YSc2InN4 in I-4m2 by MACE-MPA-0 (machine-learned potential) (remark: without LO-TO splitting) → highest Γ-point phonon frequency 492 cm^-1